| Formula | Symmetry | Case | Theory | Remark | Result |
|---|---|---|---|---|---|
| As4SO3 | P1 | - | HSE06+D3(BJ) | - | mean atomic volume 17.8 Å³ per atom |
| Ba4Ag2Ga | R-3m | Pb substituting for Ag, 1 in 8 | LDA | doubtful: it includes the strain energy of another functional's geometry | ΔE_sub -1.09 eV |
| Si6C | R3m | neutral C-on-Si antisite (site 5 of 12), 42-atom cell | HSE06 | - | density of states within about 0.4 eV of the Fermi energy 0.028 states/eV per atom |
| Ta3W3SiGe2 | P-6 | - | PET-OMat-S (machine-learned potential) | - | ΔEf -0.20 eV atom⁻¹ |
| rhombohedral Pt2PdGe4 | No. 166 | - | SevenNet-0 (machine-learned potential) | - | ΔEf -0.39 eV atom⁻¹ |
| BaMgZnGa2 | I-4m2 | Al substituting for Ga, 25% Al | HSE06 | - | density of states within about 0.4 eV of the Fermi energy 0.385 states/eV per atom |
| triclinic ordered LiGaSTe0.75Se0.25 | No. 1 | - | PET-OMat-S (machine-learned potential) | - | mean atomic volume 24.4 Å³ per atom |
| hexagonal FeCo3Ni3 | No. 176 | (10-10) surface plane, 11.3 Å thick film | MACE-MPA-0 (machine-learned potential) | - | γ_surf 2.64 J/m^2 |
| trigonal InSb5Te9 | No. 156 | neutral In on the Sb site (site 3 of 5), 45-atom simulation cell | HSE06 | - | computed largest spacing between adjacent energy levels near the Fermi level 0.406 eV; computed energy gap between occupied and unoccupied states 0.406 eV |
| trigonal In2Al4P3Sb3 | No. 156 | substitutional Cd impurity at the In site (next to 3 P and 1 Sb), 1 out of 8 | SOGGA11 | - | computed energy gap between occupied and unoccupied states 0.000 eV |
| monoclinic Au7AgIn2Sn2 | No. 12 | substitutional Sb impurity at the Sn site, 1 out of 4 | AM05 | doubtful: it includes the strain energy of another functional's geometry | ΔE_sub 0.13 eV |
| cubic PdCu7 | No. 225 | substitutional Ni impurity at the Pd site, 1 out of 4 | r2SCAN | - | ΔE_sub 0.40 eV |
| hexagonal LaNiGe | No. 194 | (11-20) surface plane, 6.2 Å thick film | PBEsol | - | computed band gap 0.00 eV |
| rhombohedral Y2LuAlO6 | No. 148 | substitutional Hf impurity at the Y site, 1 out of 8 | HSE06 | - | a-axis length 5.566 Å; c-axis lattice parameter 13.36 Å; doped-site bond distance d_avg, averaged over the 6 nearest neighbours 2.171 Å; ΔV/V (per-atom volumes) -1.584 % |
| trigonal ZrRh3Zn2 | No. 164 | substitutional vanadium impurity at the Zr site, 1 out of 6 | LDA | - | density of states within about 0.4 eV of the Fermi energy 0.402 states/eV per atom |
| beta-lithium orthotantalate | - | - | vdW-DF | doubtful: it includes the strain energy of another functional's geometry | ΔEf -2.70 eV atom⁻¹ |